r2SCAN+rVV10 run on O2 on the bare palladium (111) surface, associative (non-dissociative) adsorption at 0.95 nm⁻² finished: shortest bond from adsorbate O to surface Pd = 1.99 Å, largest change in O-O bond length on adsorption = 0.153 Å